Computed values

At the r2SCAN ΔSCF on r2SCAN+rVV10 geometries level, a surface Ru atom (bonded to 6 Al and 4 Ru, and to Cl of the adsorbate; 0.1 Å above the adsorbate-free surface's top heavy atom; one of 2 alike) beside reacted SiH2Cl2 (split into ClSi (on Ru), 2 × H (on Ru) and Cl (on Al and Ru)) on bare RuAl(110) surface (coverage 1.00 per nm²) (remark: its lab check passed, but had no case like this; other products may be lower) shows a Ru 3d5/2 chemical shift referenced to the substrate's own Ru 3d5/2 line of 0.01 eV, an initial-state part of BE(Ru 3d5/2) − BE(substrate Ru 3d5/2) of 0.14 eV and a final-state (screening) contribution to the Ru 3d5/2 binding energy shift from the substrate line of -0.13 eV.